{"compound": "LaNi2ScSi2 (11-20) surface", "space_group": "P-3m1", "system": "t_film = 8.2 Å", "method": "r2SCAN", "surface energy σ [J/m2]": 1.6}
{"compound": "Al4InP5", "space_group": "I-4m2", "system": "neutral In vacancy (VIn), 50-atom cell, μi = μi(pure element)", "method": "PET-OMat-S (machine-learned potential)", "formation enthalpy [eV]": 3.7}
{"compound": "CdO6SnW (1 0 0) surface", "space_group": "P42nm", "system": "t_film = 4.8 Å", "method": "HISS", "electron affinity (EA) [eV]": 4.0}
{"compound": "CuMo4NbPt2", "space_group": "P-4m2", "system": "Mn atom occupying a Cu lattice site (MnCu), 1-in-4 replacement", "method": "r2SCAN+rVV10", "remark": "doubtful: it includes the strain energy of another functional's geometry", "energy of substitution [eV]": -0.5}
{"compound": "Ag5Eu", "space_group": "P6/mmm", "system": "Hf atom occupying a Eu lattice site (HfEu), 1-in-6 replacement", "method": "r2SCAN", "remark": "doubtful", "energy of substitution [eV]": 2.7}
{"compound": "Co2Ge2Pd (1 0 1) surface", "space_group": "P4/mbm", "system": "t_film = 8.8 Å", "method": "HSE06", "net spin moment [μB per atom]": 0.6}
{"compound": "Na2RbSe4Ta", "space_group": "I-42m", "system": "As atom occupying a Se lattice site (AsSe), 1-in-16 replacement", "method": "PBEsol", "total spin moment ms of the cell [Bohr magnetons]": 1, "max. atomic spin moment ms [Bohr magnetons]": 0.313}
{"compound": "Hf2Se10Zr3", "space_group": "C2/m", "system": "ultrathin sheet, 1 monolayer", "method": "LDA", "E_vac − E_VBM [eV]": 5.8}
{"compound": "AuInSb (1 1 0) surface", "space_group": "F-43m", "system": "t_film = 11.8 Å", "method": "PET-OMat-S (machine-learned potential)", "surface energy σ [J/m2]": 0.3}
{"compound": "pyrite-type SnO2", "space_group": "Pa-3", "system": "P substituting for Sn, 1 in 8", "method": "SCAN+rVV10", "energy of substitution [eV]": 2.2}
{"compound": "AgBO2 (0 0 1) surface", "space_group": "C2/c", "system": "t_film = 3.8 Å", "method": "HSE06", "electron affinity (EA) [eV]": 2.9}
{"compound": "Ga2O4Zn", "space_group": "I41/amd", "system": "Pd atom occupying a Ga lattice site (PdGa), 1-in-8 replacement", "method": "HSE06", "computed energy separation between the highest filled and lowest empty states [eV]": 1.511, "total spin moment ms of the cell [Bohr magnetons]": 0.999, "max. atomic spin moment ms [Bohr magnetons]": 0.591}
{"compound": "As2GaIn3Sb2 (1 0 0) surface", "space_group": "C2/m", "system": "t_film = 13.4 Å", "method": "PET-MAD-S 1.6 (machine-learned potential)", "surface energy σ [J/m2]": 0.3}
{"compound": "HgS", "space_group": "P42/mnm", "system": "neutral S vacancy (VS), supercell of 32 atoms, under mercury-rich conditions", "method": "LDA", "remark": "doubtful: it includes the strain energy of another functional's geometry", "formation enthalpy [eV]": 1.6}
{"compound": "Cu2SeSiTe2", "space_group": "Cmc21", "method": "MACE-MPA-0 (machine-learned potential)", "shear modulus (VRH average) [GPa]": 17.37, "E_VRH [GPa]": 46.45, "Poisson's ratio (Voigt–Reuss–Hill average)": 0.337, "longitudinal sound velocity vl (polycrystalline) [km/s]": 3.603, "polycrystalline shear wave velocity [km/s]": 1.786, "ΘD (elastic) [K]": 204.5}
{"compound": "Y4PtIn3", "system": "(110) film, about 10 Å thick (on the ordered crystal's own axes), with Sc for the outermost Y", "method": "PBEsol", "mean nearest-neighbour distance [Å]": 2.963, "thickness d from the bottommost to the topmost atom [Å]": 7.382, "nearest-neighbour distance from a substitution site to the rest of the slab [Å]": 2.658}